Simulation summary

Si(100) (2×1) surface with two H per dimer, one on each dimer atom, reaction Si-H* + Sn(NMe2)4 → Si-Sn(NMe2)3* + HNMe2 (ligand exchange on a hydrogen-ended surface), cell cross-section 1.18 nm² parallel to the surface; rev-vdW-DF2//r²SCAN+rVV10 (remark: not checked against measurements); binding energy before reaction (negative if bound): -0.60 eV; reaction energy from separated reactants to separated products: -0.88 eV; E(separated products, best site found) − E(separated reactants): -1.15 eV; reaction energy ΔE, separated reactants → adsorbed products (before desorption): -1.24 eV; desorption energy of the gas-phase product: 0.36 eV
α-cristobalite SiO2 cut along the (101) plane and hydroxylated to 4.9 Q³ Si–OH groups per nm², etch step (*O)3ZrF + H2O(g) → (*O)2ZrF(OH)···*OH (H2O adding across the Zr-O back bond; Zr in place of the reacting Si atom), computational cell spanning 1.63 nm² in the surface plane; r²SCAN+rVV10 (remark: not checked against measurements); binding energy of the reactant to the surface (negative if bound): -1.10 eV; reaction energy ΔEr (product relative to isolated reactants): -0.40 eV; reaction energy from separated reactants to product at the most favorable site found: -0.79 eV
clean (001)-oriented slab of monoclinic HfO2, etch step CHF3(g) → CHF2 (on 1 Hf and 1 O) + F (on 2 Hf) (CHF3 breaking its C-F bond), simulation cell with a 1.06 nm² cross-section parallel to the surface; RPBE//r²SCAN+rVV10 (remark: not checked against measurements; the surface is metastable, as it has a lower form); initial-state adsorption energy E_ads (negative values indicate binding): 0.14 eV; ΔE from the separated reactants to the product: -1.84 eV
H-passivated Ge(110), reaction SiCl2(g) + H* → SiHCl2* (insertion in a surface bond) at a surface Ge atom, cell cross-section 1.36 nm² parallel to the surface; ωB97M-V//r²SCAN+rVV10 (remark: not checked against measurements); binding energy before reaction (negative if bound): -0.41 eV; ΔE_rxn from the separated reactants to the product: -1.88 eV
4H-SiC(000-1), with one F on each top C atom, etch step F2(g) → F (near the surface, with no covalent bond to it) + F (on its neighbour Si), with the surface's C-Si parted (the first reaction of F2 near the C-Si back bond of (*Si)3CF), 0.98 nm² cell; rev-vdW-DF2//r²SCAN+rVV10 (remark: not checked against measurements; on the hexagonally stacked one of this polytype's two terraces); initial-state adsorption energy E_ads (negative values indicate binding): -0.07 eV; ΔE from the separated reactants to the product: -0.35 eV
β-Si3N4(0001) with a mixed termination of 6.0 OH nm⁻² and 6.0 NH nm⁻², etch step (*N)2(*NH)SiF + HF(g) → (*N)2SiF2···*NH2 (HF adding across the Si-N back bond (to *NH), with a neighbouring group of the surface as the proton's relay), computational cell spanning 1.50 nm² in the surface plane; rev-vdW-DF2//r²SCAN+rVV10 (remark: not checked against measurements; the surface is metastable, as it has a lower form); binding energy of the reactant to the surface (negative if bound): -0.52 eV; reaction energy ΔEr (product relative to isolated reactants): 0.30 eV
bare Si0.5Ge0.5(001)-2×1 surface, epitaxially strained to silicon (−2.0%), reaction SiH3CH3(g) → SiH2CH3* + H* (dissociative adsorption) at the two atoms of one dimer (bare Si and bare Si), cell cross-section 2.36 nm² parallel to the surface; rev-vdW-DF2//r²SCAN+rVV10 (remark: not checked against measurements; one random arrangement of the alloy); binding energy before reaction (negative if bound): -0.43 eV; ΔE_rxn from the separated reactants to the product: -2.01 eV
amorphous InGaZnO4 with a surface OH density of 6.9 nm⁻², reaction O-H* + InCl3 → O-InCl2* + HCl (first ligand exchange), calculated in a cell of 1.16 square nanometers; HSE06-D3(BJ)//r²SCAN+rVV10 (remark: not checked against measurements; one patch of a glass that a learned potential made); initial-state adsorption energy ΔE_ads (negative if energetically favourable): -2.24 eV; reaction energy from separated reactants to separated products: -0.65 eV; reaction energy at the best site found, after byproduct desorption and relative to the separated reactants: -0.98 eV; ΔE (separated reactants → adsorbed products, before desorption): -0.98 eV; E_des of the gas-phase product: 0.33 eV